Calculated properties

When Fe2Pt6B (#225) is calculated with r2SCAN, the formation energy is -0.3 eV per atom.